Simulation summary

At the r2SCAN+rVV10 level, stannic selenide (SnSe<sub>2</sub>) [No. 14] shows a shear modulus of 7 GPa and a Young's modulus of elasticity of 17 GPa. According to r2SCAN, Mn<sub>2</sub>YSi<sub>2</sub> [No. 139] has a shear modulus of 90 GPa and a Young's modulus of elasticity of 219 GPa. At the r2SCAN+rVV10 level, beta-diarsenic tritelluride shows a shear modulus of 23 GPa and a Young's modulus of elasticity of 55 GPa. At the r2SCAN level, In<sub>4</sub>SbS<sub>8</sub> [No. 216] shows a shear modulus of 7 GPa and a Young's modulus of elasticity of 20 GPa. At the r2SCAN level, Sc<sub>3</sub>P<sub>2</sub> [No. 62] shows a shear modulus of 64 GPa and a Young's modulus of elasticity of 158 GPa. At the r2SCAN+U level, ZnNi₃B₄O₁₀ [P1] shows a shear modulus of 58 GPa and a Young's modulus of elasticity of 153 GPa. According to r2SCAN, Ag3HfTe4 [P-43m] has a shear modulus of 4 GPa and a Young's modulus of elasticity of 10 GPa. At the r2SCAN level, GaSc<sub>3</sub>O<sub>6</sub> [No. 206] shows a shear modulus of 82 GPa and a Young's modulus of elasticity of 216 GPa. According to r2SCAN, Zr<sub>2</sub>Hf<sub>2</sub>N<sub>3</sub> [No. 12] has a shear modulus of 117 GPa and a Young's modulus of elasticity of 299 GPa. According to r2SCAN+rVV10, SrGa2Te4 [Cccm] has a shear modulus of 18 GPa and a Young's modulus of elasticity of 44 GPa. At the r2SCAN level, alpha-quartz-type GaAsO4 [P3121] shows a shear modulus of 23 GPa and a Young's modulus of elasticity of 58 GPa. At the r2SCAN level, ScNiCu [Cmcm] shows a shear modulus of 45 GPa and a Young's modulus of elasticity of 120 GPa. At the r2SCAN+rVV10 level, Bi<sub>10</sub>Ca<sub>2</sub>O<sub>17</sub> [No. 1] shows a shear modulus of 15 GPa and a Young's modulus of elasticity of 39 GPa. At the r2SCAN level, TeSO<sub>5</sub> [No. 2] shows a shear modulus of 23 GPa and a Young's modulus of elasticity of 58 GPa. According to r2SCAN+rVV10, GaAuMg [No. 189] has a shear modulus of 37 GPa and a Young's modulus of elasticity of 98 GPa. According to r2SCAN+D4, tungsten sulfide selenide (WSeS) [No. 164] has a shear modulus of 38 GPa and a Young's modulus of elasticity of 93 GPa. According to r2SCAN, Y<sub>2</sub>O<sub>4</sub> [No. 12] has a shear modulus of 49 GPa and a Young's modulus of elasticity of 132 GPa. According to r2SCAN, Ni<sub>2</sub>Ta<sub>4</sub>C [No. 227] has a shear modulus of 114 GPa and a Young's modulus of elasticity of 297 GPa. At the r2SCAN+rVV10 level, scheelite-type yttrium vanadate [No. 88] shows a shear modulus of 66 GPa and a Young's modulus of elasticity of 173 GPa. In experiments on YVO4 (I41/amd), the Young's modulus is 133 GPa. At the r2SCAN+rVV10 level, HfMnI<sub>6</sub> [No. 163] shows a shear modulus of 10 GPa and a Young's modulus of elasticity of 24 GPa. According to r2SCAN+U, Mn<sub>2</sub>YO<sub>5</sub> [No. 55] has a shear modulus of 90 GPa and a Young's modulus of elasticity of 231 GPa. According to r2SCAN, Zn<sub>2</sub>HgMgSe<sub>4</sub> [No. 121] has a shear modulus of 21 GPa and a Young's modulus of elasticity of 57 GPa. At the r2SCAN+rVV10 level, monoclinic perovskite bismuth scandium oxide shows a shear modulus of 64 GPa and a Young's modulus of elasticity of 160 GPa. According to r2SCAN, Al<sub>5</sub>CuTi<sub>2</sub> [No. 55] has a shear modulus of 93 GPa and a Young's modulus of elasticity of 223 GPa. At the r2SCAN level, Zn<sub>2</sub>HgSe<sub>3</sub> [No. 44] shows a shear modulus of 23 GPa and a Young's modulus of elasticity of 62 GPa. At the r2SCAN+rVV10 level, Hg<sub>2</sub>MgTe<sub>3</sub> [No. 9] shows a shear modulus of 13 GPa and a Young's modulus of elasticity of 35 GPa. At the r2SCAN level, CaCu2Si [P21/c] shows a shear modulus of 41.4 GPa and a Young's modulus of elasticity of 107 GPa. At the r2SCAN+rVV10 level, AgSe2 [Pa-3] shows a shear modulus of 20 GPa and a Young's modulus of elasticity of 54 GPa. According to r2SCAN+rVV10, Sn<sub>2</sub>Li<sub>2</sub>S<sub>3</sub> [No. 12] has a shear modulus of 9 GPa and a Young's modulus of elasticity of 24 GPa. According to r2SCAN, GdCo3Si2 [Imma] has a shear modulus of 115 GPa and a Young's modulus of elasticity of 284 GPa. According to r2SCAN, Sn<sub>3</sub>Yb<sub>9</sub>O<sub>2</sub> [No. 164] has a shear modulus of 42 GPa and a Young's modulus of elasticity of 102 GPa. At the r2SCAN+rVV10 level, AgLa<sub>2</sub>CsS<sub>4</sub> [No. 63] shows a shear modulus of 24 GPa and a Young's modulus of elasticity of 63 GPa.